| crystal | space group | system | functional | heat of formation [eV per atom] | measured |
|---|---|---|---|---|---|
| Mn4OsIr2Ga | #25 | - | DFT (r2SCAN) | -0.31 | - |
| Hf3Sb | #223 | - | DFT (r2SCAN) | -0.29 | - |
| ScNbVMn3 | #186 | - | DFT (r2SCAN) | -0.06 | - |
| KAuO2 | #47 | - | DFT (r2SCAN) | -0.91 | - |
| CuMgGe3N5 | P21 | - | DFT (r2SCAN) | -0.30 | - |
| ZrO2 | #11 | no spin | r2SCAN+rVV10 | -3.78 | ZrO2 (α, monoclinic, P21/c): formation enthalpy -263.04 kcal/mol (single crystal, 298.15 K) |
| Sr2Bi3RuO12 | #2 | - | DFT (r2SCAN) | -1.51 | - |
| CsPO3 | #57 | - | r2SCAN0 | -2.48 | CsPO3 (phase not stated): formation enthalpy -296.7 kcal/mol (298 K) |
| Y4InN5 | #87 | - | DFT (r2SCAN) | -1.54 | - |
| Sr3La3Al3Ti2ReO18 | P1 | - | hybrid DFT (HSE06) | -3.16 | - |
| Ba2HfIrO6 | #166 | - | DFT (r2SCAN) | -2.76 | - |
| La4NiSb5 | #115 | - | r2SCAN+rVV10 | -1.19 | - |
| Mg2Al2O5 | C2/m | - | DFT (r2SCAN) | -3.13 | - |
| La4O5 | P-3m1 | - | DFT (r2SCAN) | -3.40 | - |
| Ge2NbO6 | #12 | - | DFT (r2SCAN) | -2.14 | - |
| RbAgFeF6 | #74 | - | r2SCAN+U | -2.31 | - |
| L10 NiCu | - | - | DFT (PBEsol) | 0.05 | - |
| NdZr3Ta2 | #14 | - | DFT (r2SCAN) | 0.07 | - |
| Pr4RuPt7 | #166 | - | DFT (r2SCAN) | -1.00 | - |
| MgTiO2 | #166 | - | DFT (r2SCAN) | -2.72 | - |
| PtMoO5 | #4 | - | r2SCAN+rVV10 | -1.45 | - |
| InAlNbSe5 | C2 | - | r2SCAN+rVV10 | -0.86 | - |
| Y4GaN5 | #63 | - | DFT (r2SCAN) | -1.51 | - |
| FeCoAl4 | #141 | - | DFT (r2SCAN) | -0.34 | - |